Calculated properties

[r2SCAN+SOC] Pt2Zn4AlSi (P-6m2): calculated band gap = 0.00 eV